Simulation summary

According to r2SCAN+rVV10, wurtzite GaN with Ca on 16.7% of the cation sites and Sn on 16.7% of the cation sites (stress-free, one quasi-random Ga32Ca8Sn8N48 cell, single domain) (remark: not checked against measurements) has a stiffness coefficient C11 of 256 GPa, a stiffness coefficient C12 of 117 GPa, a stiffness coefficient C13 of 100 GPa, a stiffness coefficient C33 of 255 GPa and a stiffness coefficient C44 of 67 GPa.

According to DFT (r2SCAN), wurtzite GaN alloyed with Zn and W at 6.25% and 2.08% of the cation sites, respectively (no applied stress, one SQS realization with cell contents Ga₄₄Zn₃WN₄₈, uniformly poled (one domain)) (remark: not checked against measurements) has a stiffness coefficient C11 of 345 GPa, a stiffness coefficient C12 of 131 GPa, a stiffness coefficient C13 of 94 GPa, a stiffness coefficient C33 of 369 GPa and a stiffness coefficient C44 of 91 GPa.

According to hybrid DFT (HSE06), wurtzite AlN with Li on 4.17% of the cation sites and Ti on 8.33% of the cation sites (stress-free, one quasi-random Al42Ti4Li2N48 cell, single domain) (remark: not checked against measurements) has a stiffness coefficient C11 of 367 GPa, a stiffness coefficient C12 of 136 GPa, a stiffness coefficient C13 of 115 GPa, a stiffness coefficient C33 of 323 GPa and a stiffness coefficient C44 of 113 GPa.

At the DFT (LDA) level, HfO₂ in the polar orthorhombic Pca2_1 structure doped with Si at 6.25% of cation sites and containing uncompensated O vacancies at 1.56% of O sites (stress-free, one Hf₃₀Si₂O₆₃ SQS, monodomain, 1 = long axis, 3 = polarization direction with fluorite as the nonpolar reference) (remark: not checked against measurements) shows a stiffness coefficient C11 of 370 GPa, a stiffness coefficient C22 of 400 GPa, a stiffness coefficient C33 of 388 GPa, a stiffness coefficient C23 of 147 GPa, a stiffness coefficient C13 of 124 GPa and a stiffness coefficient C12 of 153 GPa.

According to DFT (r2SCAN), wurtzite AlN with B on 4.17% of the cation sites and Gd on 4.17% of the cation sites (stress-free, one quasi-random Al44B2Gd2N48 cell, single domain) (remark: not checked against measurements) has a stiffness coefficient C11 of 379 GPa, a stiffness coefficient C12 of 137 GPa, a stiffness coefficient C13 of 112 GPa, a stiffness coefficient C33 of 367 GPa and a stiffness coefficient C44 of 113 GPa.

At the DFT (r2SCAN) level, wurtzite GaN carrying Be on the cation sublattice at 8.33% site occupancy and O on the anion sublattice at 8.33% site occupancy (no applied stress, one SQS realization with cell contents Ga₄₄Be₄N₄₄O₄, uniformly poled (one domain)) (remark: not checked against measurements) shows a stiffness coefficient C11 of 302 GPa, a stiffness coefficient C12 of 98 GPa, a stiffness coefficient C13 of 78 GPa, a stiffness coefficient C33 of 386 GPa and a stiffness coefficient C44 of 92 GPa.

At the r2SCAN+rVV10 level, wurtzite Al₀.₆₇Sc₀.₃₃N carrying Hf on the cation sublattice at 4.17% site occupancy and C on the anion sublattice at 4.17% site occupancy (no applied stress, one SQS realization with cell contents Al₃₀Sc₁₆Hf₂C₂N₄₆, uniformly poled (one domain)) (remark: not checked against measurements) shows a stiffness coefficient C11 of 306 GPa, a stiffness coefficient C12 of 157 GPa, a stiffness coefficient C13 of 134 GPa, a stiffness coefficient C33 of 193 GPa and a stiffness coefficient C44 of 108 GPa.

According to DFT (r2SCAN), the polar Pca2₁ phase of HfO₂ with 6.25 cat.% La and 6.25 cat.% Ta (Hf₂₈La₂Ta₂O₆₄ SQS (one configuration), (001) film, in-plane strain -2% biaxial, single domain, long axis labelled 1, polarization axis labelled 3 with its sense taken from the fluorite parent) (remark: not checked against measurements) has a stiffness coefficient C11 of 432 GPa, a stiffness coefficient C22 of 414 GPa, a stiffness coefficient C33 of 418 GPa, a stiffness coefficient C23 of 156 GPa, a stiffness coefficient C13 of 140 GPa and a stiffness coefficient C12 of 190 GPa.

At the hybrid DFT (HSE06) level, Ce-substituted polar orthorhombic ZrO₂ (6.25% of cation sites) with plane-by-plane dopant filling of adjacent cation planes normal to the Pca2_1 c axis (mechanically free, Zr₃₀Ce₂O₆₄ cell, monodomain, long axis as 1, polarization as 3, sign of P taken from the fluorite reference) (remark: not checked against measurements) shows a stiffness coefficient C11 of 338 GPa, a stiffness coefficient C22 of 399 GPa, a stiffness coefficient C33 of 392 GPa, a stiffness coefficient C23 of 133 GPa, a stiffness coefficient C13 of 100 GPa and a stiffness coefficient C12 of 133 GPa.

At the DFT (r2SCAN) level, wurtzite AlN alloyed with Sc at 8.33% of the cation sites ((0001) film, equibiaxial strain -2%, one SQS realization (Al₄₄Sc₄N₄₈), single polarization domain) (remark: not checked against measurements) shows a stiffness coefficient C11 of 410 GPa, a stiffness coefficient C12 of 168 GPa, a stiffness coefficient C13 of 120 GPa, a stiffness coefficient C33 of 387 GPa and a stiffness coefficient C44 of 106 GPa.

According to r2SCAN+rVV10, wurtzite AlN with La on 33.3% of the cation sites ((0001) film at -3% biaxial strain, one quasi-random Al32La16N48 cell, single domain) (remark: not checked against measurements) has a stiffness coefficient C11 of 226 GPa, a stiffness coefficient C12 of 138 GPa, a stiffness coefficient C13 of 107 GPa, a stiffness coefficient C33 of 226 GPa and a stiffness coefficient C44 of 38 GPa.

At the DFT (r2SCAN) level, wurtzite AlN alloyed with Zn and Zr at 16.7% and 16.7% of the cation sites, respectively ((0001) film, equibiaxial strain +2%, one SQS realization (Al₃₂Zn₈Zr₈N₄₈), single polarization domain) (remark: not checked against measurements) shows a stiffness coefficient C11 of 292 GPa, a stiffness coefficient C12 of 122 GPa, a stiffness coefficient C13 of 115 GPa, a stiffness coefficient C33 of 224 GPa and a stiffness coefficient C44 of 103 GPa.

According to DFT (r2SCAN), wurtzite AlN alloyed with Mg and Si at 16.7% and 16.7% of the cation sites, respectively ((0001) film, equibiaxial strain +1%, one SQS realization (Al₃₂Mg₈Si₈N₄₈), single polarization domain) (remark: not checked against measurements) has a stiffness coefficient C11 of 355 GPa, a stiffness coefficient C12 of 116 GPa, a stiffness coefficient C13 of 101 GPa, a stiffness coefficient C33 of 321 GPa and a stiffness coefficient C44 of 117 GPa.

At the DFT (LDA) level, wurtzite AlN with Zn on 16.7% of the cation sites and Ti on 16.7% of the cation sites ((0001) film at -2% biaxial strain, one quasi-random Al32Zn8Ti8N48 cell, single domain) (remark: not checked against measurements) shows a stiffness coefficient C11 of 359 GPa, a stiffness coefficient C12 of 169 GPa, a stiffness coefficient C13 of 136 GPa, a stiffness coefficient C33 of 347 GPa and a stiffness coefficient C44 of 82 GPa.

At the hybrid DFT (HSE06) level, polar orthorhombic (Pca21) ZrO2 with N on 3.12% of the anion sites and F on 3.12% of the anion sites (mechanically free, Zr₃₂O₆₀N₂F₂ cell, monodomain, long axis as 1, polarization as 3, sign of P taken from the fluorite reference) (remark: not checked against measurements) shows a stiffness coefficient C11 of 356 GPa, a stiffness coefficient C22 of 401 GPa, a stiffness coefficient C33 of 402 GPa, a stiffness coefficient C23 of 133 GPa, a stiffness coefficient C13 of 102 GPa and a stiffness coefficient C12 of 136 GPa.

At the DFT-PBEsol level, wurtzite GaN with 16.7% Sc on the cation sublattice, the Sc atoms filling neighboring basal planes in turn (relaxed lattice, Ga₄₀Sc₈N₄₈ simulation cell, single ferroelectric domain) (remark: not checked against measurements) shows a stiffness coefficient C11 of 306 GPa, a stiffness coefficient C12 of 123 GPa, a stiffness coefficient C13 of 105 GPa, a stiffness coefficient C33 of 320 GPa and a stiffness coefficient C44 of 69 GPa.

According to hybrid DFT (HSE06), wurtzite ZnO alloyed with Be at 41.7% of the cation sites (no applied stress, one SQS realization with cell contents Zn₂₈Be₂₀O₄₈, uniformly poled (one domain)) (remark: not checked against measurements) has a stiffness coefficient C11 of 259 GPa, a stiffness coefficient C12 of 123 GPa, a stiffness coefficient C13 of 110 GPa, a stiffness coefficient C33 of 259 GPa and a stiffness coefficient C44 of 63 GPa.

According to DFT (r2SCAN), wurtzite AlN alloyed with Zn and Sn at 4.17% and 4.17% of the cation sites, respectively (no applied stress, one SQS realization with cell contents Al₄₄Zn₂Sn₂N₄₈, uniformly poled (one domain)) (remark: not checked against measurements) has a stiffness coefficient C11 of 389 GPa, a stiffness coefficient C12 of 135 GPa, a stiffness coefficient C13 of 104 GPa, a stiffness coefficient C33 of 373 GPa and a stiffness coefficient C44 of 115 GPa.

According to DFT (LDA), polar Pca2₁ HfO₂ containing Y on 6.25% of cation sites together with compensating O-site vacancies on 1.56% of O sites (Hf₃₀Y₂O₆₃ SQS (one configuration), (111) film, in-plane strain +1% biaxial, single domain, long axis labelled 1, polarization axis labelled 3 with its sense taken from the fluorite parent) (remark: not checked against measurements) has a stiffness coefficient C11 of 381 GPa, a stiffness coefficient C22 of 393 GPa, a stiffness coefficient C33 of 388 GPa, a stiffness coefficient C23 of 130 GPa, a stiffness coefficient C13 of 120 GPa and a stiffness coefficient C12 of 151 GPa.

At the DFT-PBEsol level, polar Pca2₁ ZrO₂ containing Mg on 3.12% of cation sites together with compensating O-site vacancies on 1.56% of O sites (Zr₃₁MgO₆₃ SQS (one configuration), (001) film, in-plane strain -1% biaxial, single domain, long axis labelled 1, polarization axis labelled 3 with its sense taken from the fluorite parent) (remark: not checked against measurements) shows a stiffness coefficient C11 of 382 GPa, a stiffness coefficient C22 of 370 GPa, a stiffness coefficient C33 of 378 GPa, a stiffness coefficient C23 of 134 GPa, a stiffness coefficient C13 of 123 GPa and a stiffness coefficient C12 of 165 GPa.

According to r2SCAN+rVV10, wurtzite AlN alloyed with Ca and Zr at 8.33% and 8.33% of the cation sites, respectively ((0001) film, equibiaxial strain +1%, one SQS realization (Al₄₀Ca₄Zr₄N₄₈), single polarization domain) (remark: not checked against measurements) has a stiffness coefficient C11 of 315 GPa, a stiffness coefficient C12 of 129 GPa, a stiffness coefficient C13 of 115 GPa, a stiffness coefficient C33 of 266 GPa and a stiffness coefficient C44 of 104 GPa.

According to r2SCAN+rVV10, wurtzite ZnO with Li on 16.7% of the cation sites and In on 16.7% of the cation sites (stress-free, one quasi-random Zn32Li8In8O48 cell, single domain) (remark: not checked against measurements) has a stiffness coefficient C11 of 164 GPa, a stiffness coefficient C12 of 103 GPa, a stiffness coefficient C13 of 92 GPa, a stiffness coefficient C33 of 124 GPa and a stiffness coefficient C44 of 35 GPa.

According to DFT-PBEsol, polar Pca2₁ HfO₂ containing In on 6.25% of cation sites together with compensating O-site vacancies on 1.56% of O sites (Hf₃₀In₂O₆₃ SQS (one configuration), (001) film, in-plane strain -2% biaxial, single domain, long axis labelled 1, polarization axis labelled 3 with its sense taken from the fluorite parent) (remark: not checked against measurements) has a stiffness coefficient C11 of 436 GPa, a stiffness coefficient C22 of 396 GPa, a stiffness coefficient C33 of 419 GPa, a stiffness coefficient C23 of 152 GPa, a stiffness coefficient C13 of 144 GPa and a stiffness coefficient C12 of 196 GPa.

According to r2SCAN+rVV10, w-AlN with 4.17% P on the anion sublattice (relaxed lattice, Al₄₈P₂N₄₆ simulation cell, single ferroelectric domain) (remark: not checked against measurements) has a stiffness coefficient C11 of 387 GPa, a stiffness coefficient C12 of 137 GPa, a stiffness coefficient C13 of 102 GPa, a stiffness coefficient C33 of 372 GPa and a stiffness coefficient C44 of 115 GPa.

According to DFT (r2SCAN), polar Pca2₁ Hf₀.₅Zr₀.₅O₂ containing Ca on 6.25% of cation sites together with compensating O-site vacancies on 3.12% of O sites (stress-free, one Hf₁₅Zr₁₅Ca₂O₆₂ SQS, monodomain, 1 = long axis, 3 = polarization direction with fluorite as the nonpolar reference) (remark: not checked against measurements) has a stiffness coefficient C11 of 341 GPa, a stiffness coefficient C22 of 370 GPa, a stiffness coefficient C33 of 376 GPa, a stiffness coefficient C23 of 126 GPa, a stiffness coefficient C13 of 109 GPa and a stiffness coefficient C12 of 137 GPa.

At the r2SCAN+rVV10 level, the polar Pca2₁ phase of Hf₀.₅Zr₀.₅O₂ with 3.12 cat.% Sc and 3.12 cat.% Ta (stress-free, one Hf₁₅Zr₁₅ScTaO₆₄ SQS, monodomain, 1 = long axis, 3 = polarization direction with fluorite as the nonpolar reference) (remark: not checked against measurements) shows a stiffness coefficient C11 of 389 GPa, a stiffness coefficient C22 of 402 GPa, a stiffness coefficient C33 of 389 GPa, a stiffness coefficient C23 of 130 GPa, a stiffness coefficient C13 of 113 GPa and a stiffness coefficient C12 of 150 GPa.

According to DFT (r2SCAN), polar orthorhombic (Pca21) Hf0.5Zr0.5O2 ((101) film at -1% biaxial strain, one quasi-random Hf16Zr16O64 cell, single domain, axis 1 the long one and 3 along the polarization as counted from fluorite) (remark: not checked against measurements) has a stiffness coefficient C11 of 397 GPa, a stiffness coefficient C22 of 401 GPa, a stiffness coefficient C33 of 398 GPa, a stiffness coefficient C23 of 134 GPa, a stiffness coefficient C13 of 117 GPa and a stiffness coefficient C12 of 160 GPa.

According to DFT (r2SCAN), wurtzite ZnO alloyed with Mg at 16.7% of the cation sites ((0001) film, equibiaxial strain -1%, one SQS realization (Zn₄₀Mg₈O₄₈), single polarization domain) (remark: not checked against measurements) has a stiffness coefficient C11 of 211 GPa, a stiffness coefficient C12 of 128 GPa, a stiffness coefficient C13 of 113 GPa, a stiffness coefficient C33 of 231 GPa and a stiffness coefficient C44 of 38 GPa.

At the DFT (r2SCAN) level, cation-deficient wurtzite Zn₀.₆₇Mg₀.₃₃O with 4.17% of cation sites vacant to compensate Ce on 4.17% of cation sites (no applied stress, one SQS realization with cell contents Zn₂₈Mg₁₆Ce₂O₄₈, uniformly poled (one domain)) (remark: not checked against measurements) shows a stiffness coefficient C11 of 171 GPa, a stiffness coefficient C12 of 103 GPa, a stiffness coefficient C13 of 89 GPa, a stiffness coefficient C33 of 141 GPa and a stiffness coefficient C44 of 42 GPa.

At the DFT (r2SCAN) level, orthorhombic Pca2_1 HfO₂ with Al and Ce on 6.25% and 3.12% of the cation sites and compensating V_O on 1.56% of the O sites (stress-free, one Hf₂₉Al₂CeO₆₃ SQS, monodomain, 1 = long axis, 3 = polarization direction with fluorite as the nonpolar reference) (remark: not checked against measurements) shows a stiffness coefficient C11 of 333 GPa, a stiffness coefficient C22 of 395 GPa, a stiffness coefficient C33 of 386 GPa, a stiffness coefficient C23 of 132 GPa, a stiffness coefficient C13 of 102 GPa and a stiffness coefficient C12 of 135 GPa.

At the DFT (r2SCAN) level, wurtzite GaN alloyed with Mg and Si at 8.33% and 8.33% of the cation sites, respectively ((0001) film, equibiaxial strain 0%, one SQS realization (Ga₄₀Mg₄Si₄N₄₈), single polarization domain) (remark: not checked against measurements) shows a stiffness coefficient C11 of 350 GPa, a stiffness coefficient C12 of 128 GPa, a stiffness coefficient C13 of 95 GPa, a stiffness coefficient C33 of 376 GPa and a stiffness coefficient C44 of 95 GPa.

At the DFT-PBEsol level, the polar orthorhombic Pca2_1 phase of ZrO₂ with 12.5% of its cations replaced by Y clustered on neighbouring sites and 3.12% of its O sites vacant for charge compensation (mechanically free, Zr₂₈Y₄O₆₂ cell, monodomain, long axis as 1, polarization as 3, sign of P taken from the fluorite reference) (remark: not checked against measurements; the polar phase is strongly distorted) shows a stiffness coefficient C11 of 327 GPa, a stiffness coefficient C22 of 381 GPa, a stiffness coefficient C33 of 378 GPa, a stiffness coefficient C23 of 135 GPa, a stiffness coefficient C13 of 111 GPa and a stiffness coefficient C12 of 134 GPa.